Calculated properties

We ran r2SCAN meta-GGA on La2Ni (C2/m, No. 12) and found that its N(E_F) is 0.91 per eV per atom.
When Pd8BiSb2 (P-1, No. 2) is calculated with r2SCAN meta-GGA, the elastic modulus c44 is 36.2 GPa, the elastic modulus c55 is 29.8 GPa, the elastic modulus c66 is 37.8 GPa, the elastic modulus c14 is -1.0 GPa, the elastic modulus c15 is 9.1 GPa and the elastic modulus c16 is 9.8 GPa.
We ran r²SCAN shifted to the HSE06 gap on RaRuTeO6 (P312, No. 149) and found that its computed absorption onset relative to the band gap is 0.04 eV, its photon energy at which the direct absorption coefficient reaches 10 μm⁻¹ is 2.27 eV, its α_direct at λ = 589 nm is 0.00 per μm and its ideal solar cell efficiency for a 0.5 μm thick absorber with direct absorption only is 16.2 %.
When Ba2SnAs2 (P21/c, No. 14) is calculated with r²SCAN+rVV10, the As 4s-band center vs. VBM (occupied states) is -9.78 eV, the arsenic 4p occupation number per atom is 4.4 and the As 4p-band center vs. VBM (occupied states) is -1.55 eV.
When Ba2Cu3O4Br2 (I4/mmm, No. 139) is calculated with r²SCAN+U, the EFG V_zz (Ba) is -4.30 ×10²¹ V/m², the asymmetry parameter of the electric field gradient at Ba is 0.00, the abs(C_Q) for Ba is 24.5 MHz, the position of the highest-frequency peak in the barium NQR spectrum is 12.3 MHz, the EFG V_zz (O) is 8.61 ×10²¹ V/m² and the asymmetry parameter of the electric field gradient at O is 0.58.
When LaPtGe (P-6m2, No. 187) is calculated with r2SCAN meta-GGA, the imaginary part of the interband dielectric function at 3 eV is 8.6 and the imaginary part of the interband dielectric function at 5 eV is 7.9.
We ran r²SCAN+U+rVV10 on V3SeBr7 (Cm, No. 8) and found that its total magnetic moment per atom is 0.55 μB per atom.
We ran r²SCAN + SOC on Sc2MnCo3 (P63/mmc) and found that its magneto-crystalline anisotropy energy density K_MCA is 0.32 MJ/m³, its magnetocrystalline energy is 0.043 meV per magnetic atom, its μ₀H_a is 0.92 T, its hardness parameter κ is 0.73, its BH_max limit is 151 kJ/m³ and its spin magnetisation is 0.87 T.
We ran r2SCAN meta-GGA on Sc4Co2NiGa (R-3m, No. 166) and found that its mean atoms-in-molecules (AIM) charge on Sc is 1.46 e, its mean atoms-in-molecules (AIM) charge on Co is -1.34 e, its mean atoms-in-molecules (AIM) charge on Ni is -1.64 e and its mean atoms-in-molecules (AIM) charge on Ga is -1.51 e.
We ran r²SCAN+rVV10 on Cs2Pu2HfSe6 (C2/m, No. 12) and found that its minimum Hf–Se interatomic distance is 2.70 Å, its minimum Pu–Se interatomic distance is 2.91 Å and its minimum Cs–Se interatomic distance is 3.56 Å.
When C6H4BClFIO2 (P-1, No. 2) is calculated with r²SCAN+rVV10, the enthalpy of formation is -0.49 eV atom⁻¹.
We ran r²SCAN+rVV10 shifted to the HSE06 gap on RbCdSbBr6 (P312, No. 149) and found that its photon energy at which the direct absorption coefficient reaches 1 μm⁻¹ is 3.69 eV, its computed absorption onset relative to the band gap is 0.00 eV, its photon energy at which the direct absorption coefficient reaches 10 μm⁻¹ is 3.85 eV, its α_direct at λ = 589 nm is 0.00 per μm and its ideal solar cell efficiency for a 0.5 μm thick absorber with direct absorption only is 0.6 %.
When Cr4PuSe8 (R-3m, No. 166) is calculated with r2SCAN meta-GGA, the average volume of chromium atoms by Bader partitioning is 10.6 Å^3, the average volume of plutonium atoms by Bader partitioning is 20.6 Å^3 and the average volume of selenium atoms by Bader partitioning is 29.7 Å^3.
When Y6SiP2S3 (C2/m) is calculated with r2SCAN meta-GGA, the N(E_F) is 0.25 per eV per atom.
We ran r²SCAN+U on PbMn3(CO3)4 (R32, No. 155) and found that its largest magnetic moment from the spin density integrated over an atomic sphere is 4.25 μB.
We ran r2SCAN meta-GGA on La4FeSb2S10 (Pbcm) and found that its Sb 5s-band center vs. VBM (occupied states) is -9.34 eV, its antimony 5p occupation number per atom is 2.4, its sulfur 3p occupation number per atom is 4.7 and its S 3p-band center vs. VBM (occupied states) is -3.42 eV.
When CuFeO3 (R-3) is calculated with r²SCAN+U, the B/G is 2.27, the compressional wave velocity is 7.63 km s⁻¹, the v_t is 4.02 km s⁻¹, the Debye velocity is 4.49 km s⁻¹, the Debye temperature is 626 K and the κ_L,min is 1.9 W/m·K.
We ran r²SCAN+U shifted to the HSE06 gap on bismuth manganese trioxide (Pnma, No. 62) and found that its computed absorption onset relative to the band gap is 0.54 eV, its photon energy at which the direct absorption coefficient reaches 10 μm⁻¹ is 2.52 eV, its α_direct at λ = 589 nm is 0.42 per μm and its ideal solar cell efficiency for a 0.5 μm thick absorber with direct absorption only is 19.0 %.
We ran r2SCAN meta-GGA on Nd2GeB2O8 (Pbcn) (remark: 4f levels left out) and found that its computed E_g^dir is 5.42 eV.
When C14 WBe2 is calculated with r2SCAN meta-GGA, the tungsten 5d occupation number per atom is 4.8 and the tungsten 5d band centre (filled states only, Fermi level at zero) is -2.55 eV.
When Cs2Li3GaO4 (Ibam, No. 72) is calculated with r2SCAN meta-GGA, the electron DOS effective mass is 0.46 m0, the electron effective density of states (Nc) at 300 K is 7.9e+18 per cm³, the splitting between the lowest and second-lowest conduction bands is 0.22 eV, the hole effective mass m_h* is 6.1 m0, the m_dh* is 10 m0 and the effective DOS N_v (T = 300 K) is 8.5e+20 per cm³.
Experimentally, BaSnF4 (P4/nmm) has a density of 5.15 g/cm³ (tetragonal, X-ray density). We ran r²SCAN+rVV10 on barium tin tetrafluoride (P4/nmm, No. 129) and found that its hull distance is 0.0 meV atom⁻¹, its cohesive energy per atom is 4.93 eV atom⁻¹, its density is 5.49 g/cm3 and its E_form (SOC) is -3.383 eV atom⁻¹.
When K2Al2O(PO4)2 (P-1) is calculated with r2SCAN meta-GGA, the m_h* at 10° from [1−11] is 3.5 m0, the m_h* at 16° from [111] is 6.1 m0 and the effective hole mass along a direction tilted 31° from the normal to the b–c plane is 9.3 m0.
We ran r2SCAN meta-GGA on zirconium disilicide (Cmmm, No. 65) and found that its worst-axis resistivity scaling figure of merit ρ_0 × λ is 33.7 ×10⁻¹⁶ Ω m².